Simulation summary

According to PBE, As3 In6 P1 Sb2 (space group P3m1) has a lattice constant a of 4.440 Å and a lattice constant c of 21.80 Å.
At the PBE level, Bi_Ca in cotunnite-type calcium fluoride (1 in 8) shows a lattice constant a of 6.161 Å, a lattice constant b of 3.786 Å, a lattice constant c of 7.092 Å, a mean distance from the doped site to its 7 nearest neighbours of 2.570 Å and a change in volume per atom of 6.448 %.
At the PBE level, Bi_Se in a sheet of WSe2 (tungsten diselenide) (under +1% of biaxial strain in its plane, 1 in 24) shows a lattice constant a of 3.355 Å, a height between the outermost atoms of 3.820 Å, a mean distance from the doped site to its 3 nearest neighbours of 2.883 Å and a change in area per atom of 0.000 %.
According to PBEsol, Al1 In2 P2 Sb1 (space group P3m1) has a lattice constant a of 4.212 Å and a lattice constant c of 20.71 Å.
According to PBE, B1 F4 In1 Te1 (space group F-43m) has a lattice constant a of 7.723 Å.
According to PBEsol, EuGaAl2As (space group P3m1) has a lattice constant a of 4.225 Å and a lattice constant c of 6.980 Å.
At the PBE level, ZnSnAs2 (zinc tin arsenide) (space group R3m) shows a lattice constant a of 4.208 Å and a lattice constant c of 20.58 Å.
According to r2SCAN, Bi substituting for Sn in SnSb2Se2Te2 (space group R-3m) (1 in 4) has a lattice constant a of 4.284 Å, a lattice constant c of 38.22 Å, a mean distance from the doped site to its 6 nearest neighbours of 2.971 Å and a change in volume per atom of 1.011 %.
At the r2SCAN level, Cr1 N2 Nb1 (space group P3m1) shows a lattice constant a of 3.154 Å, a lattice constant c of 5.541 Å, a density of 6.014 g/cm³, a mean distance to the nearest neighbour of 1.938 Å and a mean distance from Nb to its 4 nearest neighbours of 2.082 Å.
According to PBE+D3(BJ), Br2 Cu1 Li1 (space group P-4m2) has a lattice constant a of 4.127 Å, a lattice constant c of 5.140 Å, a density of 4.368 g/cm³, a mean distance to the nearest neighbour of 2.483 Å and a mean spacing of the layers of 5.140 Å.
According to PBEsol, N substituting for C in HfC (space group I4/mmm) (under +1% of biaxial strain in the (001) plane, 12.5% N) has a lattice constant a of 3.289 Å, a lattice constant c of 4.569 Å, a mean distance from the doped site to its 6 nearest neighbours of 2.318 Å and a change in volume per atom of -0.370 %.
At the LDA level, As1 Ga1 In1 Sb1 (space group R3m) shows a lattice constant a of 4.262 Å, a lattice constant c of 21.07 Å, a density of 5.729 g/cm³, a mean distance to the nearest neighbour of 2.580 Å and a shortest distance between two atoms of 2.556 Å.
At the rev-vdW-DF2 level, Mo2 Se1 Te3 (space group P3m1) (under -2.25% of biaxial strain in the (0001) plane) shows a lattice constant a of 3.362 Å and a lattice constant c of 14.04 Å.
According to LDA, S (sulfur) (space group P3121) (under +1.5% of biaxial strain in the (0001) plane) has a lattice constant a of 4.392 Å and a lattice constant c of 4.349 Å.
At the PBE level, Cd_Li in LiF (lithium fluoride) (space group I4/mmm) (under +0.5% of biaxial strain in the (001) plane, 1 in 16) shows a lattice constant a of 2.885 Å, a lattice constant c of 4.595 Å, a mean distance from the doped site to its 6 nearest neighbours of 2.455 Å and a change in volume per atom of 13.37 %.
According to PBE, O substituting for Cl in Na2HCl (space group C2/m) (under +0.5% of biaxial strain in the (10-10) plane ({211} on the underlying cubic axes), 1 in 9) has a lattice constant a of 6.409 Å, a lattice constant b of 3.794 Å, a lattice constant c of 6.549 Å, a mean distance from the doped site to its 6 nearest neighbours of 2.518 Å and a change in volume per atom of -1.557 %.
According to r2SCAN, Ge_Al (next to 6 Al and 4 Pt) in Al6 Cu1 Pt2 (space group P-3m1) (16.7% Ge) has a lattice constant a of 4.124 Å, a lattice constant c of 10.22 Å, a mean distance from the doped site to its 10 nearest neighbours of 2.789 Å and a change in volume per atom of 0.196 %.
At the PBE level, Li_Zn in Mg2 O3 Zn1 (space group C2/c) (1 in 6) shows a lattice constant a of 5.250 Å, a lattice constant b of 9.005 Å, a lattice constant c of 5.252 Å, a mean distance from the doped site to its 6 nearest neighbours of 2.187 Å and a change in volume per atom of -0.942 %.
At the PBEsol level, Cu1 Mn2 Ni1 Sb2 (space group P-4m2) shows a lattice constant a of 4.173 Å, a lattice constant c of 5.921 Å, a density of 7.658 g/cm³, a mean distance to the nearest neighbour of 2.543 Å and a mean distance from Ni to its 8 nearest neighbours of 2.535 Å.
At the PBEsol level, Sn_Ge (site 6 of 6) in Ge3 Si2 (space group Cm) (1 in 18) shows a lattice constant a of 6.874 Å, a lattice constant b of 3.971 Å, a lattice constant c of 16.33 Å, a mean distance from the doped site to its 4 nearest neighbours of 2.553 Å and a change in volume per atom of 1.559 %.
According to r2SCAN, Ti_Hf (next to 6 N) in C1 Hf4 N3 (space group Pm-3m) (1 in 16) has a lattice constant a of 4.530 Å, a mean distance from the doped site to its 6 nearest neighbours of 2.267 Å and a change in volume per atom of -0.741 %.
At the PBEsol level, Pt_Co in Co1 Nb1 Sn1 (space group I-4m2) (under -1.5% of biaxial strain in the (001) plane, 1 in 8) shows a lattice constant a of 4.103 Å, a lattice constant c of 6.035 Å, a mean distance from the doped site to its 8 nearest neighbours of 2.639 Å and a change in volume per atom of 1.438 %.
At the PBEsol level, I_Te (site 2 of 2) in Ba2 Ge1 Se2 Te2 (space group P21/m) (1 in 8) shows a lattice constant a of 7.312 Å, a lattice constant b of 7.155 Å, a lattice constant c of 9.254 Å, a mean distance from the doped site to its nearest neighbour of 3.054 Å and a change in volume per atom of -0.247 %.
At the PBE level, Ge_As in TaAs (tantalum arsenide) (space group I41md) (1 in 18) shows a lattice constant a of 3.467 Å, a lattice constant c of 11.74 Å, a mean distance from the doped site to its 6 nearest neighbours of 2.636 Å and a change in volume per atom of -0.018 %.